1. SiH2I2 adsorbed on Ni/Si-terminated NiSi(111) precovered with 2.6 PF3 per nm², 1.16 nm² cell: rev-vdW-DF2 (remark: it may split as it lands) smallest bond length between I of the adsorbate and Si of the surface 3.14 Å, max. I-Si bond length (adsorbate) 2.50 Å, d_Si–H of the adsorbed species 1.48 Å
2. m-zirconium(IV) oxide, Ga replacing Zr paired with a missing O atom, charge 0, spin 1/2, on the O site with 3 Zr at a mean 2.09 Å, about C1 symmetry, nucleus: O with 3 Zr at 2.06 to 2.17 Å, 4.58 Å from the atom with the most spin: r²SCAN on HSE06 geometries (remark: this charge is never the stable one) CQ(¹⁷O) 1.61 MHz, ∫(ρ↑ − ρ↓) dV over the atom's Voronoi cell 0.056 electrons
3. the aqueous cleavage of the Si-Si bond of SiH2(SiH3)-SiH3 (a cluster model of silicon) by HF, 2 further explicit waters, etchant at 1 mol/L, associative path: r²SCAN-D4/SMD//B3LYP-D4 (remark: this method missed its lab check) G(reactant complex) − G(separated reactants) at 25 °C 27.8 kJ mol⁻¹, ΔG_TS1 vs. isolated reactants (Si–F bond making plus 2 H transfers, T = 25 °C) 110.5 kJ mol⁻¹, G(adduct intermediate) − G(separated reactants) at 25 °C 105.5 kJ mol⁻¹, G_TS2 − ΣG(isolated reactants) at 25 °C (cleavage of the Si–Si bond and transfer of H) 115.5 kJ mol⁻¹, Gibbs free energy of the product complex relative to the separated reactants at 25 °C -39.3 kJ mol⁻¹
4. α-cristobalite SiO2(101) with 4.9 single silanols per nm², band of the Si-O stretch of OH bonded to Si (mixed with the motion of the slab's own bonds; bend of OH bonded to Si; the lower in wavenumber of 2 such; 2 modes per cell) at the reacting site after the step O-Hf(C5H5)2Cl* + H2O → O-Hf(C5H5)2(OH)* + HCl (earlier: HfCp2Cl2 binds at O-H and loses Cl as HCl), 1.6 nm² cell: r²SCAN+rVV10 (remark: such values missed their lab check in r2SCAN+rVV10; the product may have lower forms) ω_harm (lowest mode of the band) 902 cm⁻¹, highest harmonic frequency in the band 930 cm⁻¹
5. β-Si₃N₄(0001) surface with 6.0 NH₂/nm² and 6.0 NH/nm², reaction N-SiH2(NEt2)* + NH2 → N-SiH(NH2)(NEt2)* + H (ligand's substitution by a radical; following N-H* + SiH2(NEt2)2 → N-SiH2(NEt2)* + HNEt2; the grafted Si is bonded to one NH of the surface), 1.50 nm² cell: transition-state theory on HSE06-D3(BJ)//r²SCAN+rVV10 (remark: not checked against measurements; a barrierless path may exist; a higher saddle may lie on the way; a lower path may exist) log10 of the rate in s⁻¹ per unoccupied site for gas-phase reactant at 1 Torr crossing the barrier at 100 °C 0.6, log10 of the rate in s⁻¹ per unoccupied site for gas-phase reactant at 1 Torr crossing the barrier at 200 °C 1.0, log10 of the rate in s⁻¹ per unoccupied site for gas-phase reactant at 1 Torr crossing the barrier at 300 °C 1.3, log10 of the rate in s⁻¹ per unoccupied site for gas-phase reactant at 1 Torr crossing the barrier at 400 °C 1.5
6. monoclinic hafnium(IV) oxide (P2₁/c), Ca replacing Hf paired with Nb replacing Hf, in its lowest form at each charge: r2SCAN (remark: not checked against measurements) lowest eigenvalue of the elastic dipole tensor in charge state -1, with the Fermi level at the VBM (positive for lattice expansion) 2.1 eV, intermediate principal component of the defect elastic dipole in charge state -1, Fermi energy at the valence-band maximum, positive for a defect that expands the host 5.2 eV, largest elastic dipole eigenvalue at charge -1, Fermi energy at the valence-band maximum (positive if the lattice expands) 9.8 eV
7. a-Si:H (10% H, H₁₂Si₁₀₈ cell), reaction Si-H + H2S → Si-SH + H2 of one molecule with one Si-H bond, lowest found in a search over such bonds: r²SCAN+rVV10 (remark: this method missed its lab check on reaction energies; a learned potential made the glass; some cells of the glass have a lower form) reaction energy E_rxn (w.r.t. the isolated molecule and bare glass, by-product outgassed, negative if downhill) -0.67 eV
8. SrTiO₃ glass, reaction Sr-O + NH3 → Sr-NH2 + H-O of one molecule with one Sr-O bond, at one 2.5 Å bond picked as typical, with the attacked Sr bonded to 8 O, and the leaving O to 1 Ti and 4 Sr at angles of 87°, 95°, 104° and 105° to the bond: transition-state theory on r²SCAN+rVV10 (remark: not checked against measurements; a learned potential made the glass; other bonds change too; may be several orders of magnitude too high; the search is unsure in glasses with a metal; includes the molecule's move from another atom, where it may react more easily; the attacked bond doesn't fully break; no tunnelling or back reaction) base-10 logarithm of the unimolecular rate constant in s⁻¹ for reaction of the pre-reactive complex at 25 °C -7.5
9. the reaction AlCl3* → AlCl2* + Cl* on Al/Rh-terminated RhAl(110) precovered with 3.0 CH2CHCH2 per nm², 1.01 nm² cell: optB88-vdW//rev-vdW-DF2 (remark: the same calculation in rev-vdW-DF2 missed its lab check on clean surfaces' barriers; the clean surface's value is doubtful) coverage-induced shift of the transition-state energy from its clean-surface value, both relative to the gas phase 0.31 eV
10. amorphous In₃GaZn₂O₈ capped with amorphous Al₂O₃, W on In's site with added H (charge +3; spin moment 1 μB; 7.0 Å into the amorphous In3GaZn2O8 from the interface; nearest its centre are O at 1.0 Å, H at 1.5 Å and W at 1.5 Å) in a stack: PBEsol on HSE06 geometries (remark: atoms' shifts narrowly missed their lab check; one small model of the interface; includes a wider rearrangement of the stack) initial-state In 3d XPS shift produced by the defect at a single atomic site 3.5 Å from its center 0.75 eV, initial-state O 1s XPS shift produced by the defect at a single atomic site 3.5 Å from its center 1.44 eV, initial-state Zn 2p XPS shift produced by the defect at a single atomic site 3.9 Å from its center 0.81 eV, initial-state In 3d XPS shift produced by the defect at a single atomic site 4.0 Å from its center 0.92 eV, initial-state O 1s XPS shift produced by the defect at a single atomic site 4.7 Å from its center 0.98 eV
11. layered hexagonal (held flat) AlN with Mg on 37.5% of the cation sites and W on 12.5% of the cation sites, stress-free, one quasi-random Al24Mg18W6N48 cell: PBEsol (remark: not checked against measurements; a structure wasn't relaxed in its final electronic state; a structure has almost no gap, so the k-mesh may be too coarse; sensitive to the k-mesh or electronic state) energy referenced to the wurtzite polymorph -4.3 meV per formula unit
12. Al_ads on free-standing monolayer puckered SnS: rev-vdW-DF2 (remark: one charge is never the lowest in HSE06 (negative U); such values missed their lab check) transition level ε(+1/0) measured from the VBM 1.21 eV, transition level ε(+1/0) measured down from the CBM 0.30 eV, vacuum-aligned ε(+1/0) -3.58 eV, transition level ε(0/-1) measured from the VBM 1.41 eV, transition level ε(0/-1) measured down from the CBM 0.09 eV, vacuum-aligned ε(0/-1) -3.38 eV